| Compound | Symmetry | Functional | Result |
|---|---|---|---|
| Rh7Zn | Fm-3m | r²SCAN | unscreened plasma energy of free electrons 7.65 eV; lowest plasmon 21.40 eV; plasmonic quality −ε1/ε2 at 633 nm 1.5; sunlight absorbed by an opaque piece 18 %; daylight through a 10 nm film 16 %; mean interband ε2 from 800 to 2500 nm 70 |
| Mn$_{2}$RhIr$_{6}$ | C2/m, No. 12 | r²SCAN | theoretical band gap 0.0 eV |
| CsBaPdO$_{3}$ | C2/m, No. 12 | HSE06 | theoretical band gap 1.0 eV |
| Nb$_{3}$VTe$_{8}$ | P$\bar{6}$m2, No. 187 | r2SCAN+rVV10 | theoretical band gap 0.0 eV |